{"compound": "SrRhTeO6", "space_group": "P312", "system": "(10-11) surface, ending in 2 O over Rh, from the bulk band edges", "method": "DFT-r2SCAN", "electron affinity [eV]": 5.21}
{"compound": "zirconium molybdate", "space_group": "Pmn21, No. 31", "system": "(110) surface plane, O termination above O, O and Mo, from the bulk band edges", "method": "DFT-HSE06", "electron affinity [eV]": 5.50}
{"compound": "BaAl4Sb2O12", "space_group": "I4/m, No. 87", "system": "(100) surface plane, a half-occupied layer of Ba termination above 2 O, from the bulk band edges", "method": "DFT-r2SCAN", "electron affinity [eV]": 2.16}
{"compound": "Na3GeTe3", "space_group": "P21/c, No. 14", "system": "(010) surface plane, Na termination above Te and Na, from the bulk band edges", "method": "r²SCAN+rVV10", "electron affinity [eV]": 2.91}